First-principles data

When the gas-phase dissociative ionization e⁻ + BH3(py) → BH2(py)⁺ + H + 2 e⁻ (py: pyridine) is calculated with CCSD(T)//ωB97X-D3(BJ) (remark: not checked against measurements), the E<sub>th</sub> (thermochemical, 0 K) is 9.04 eV.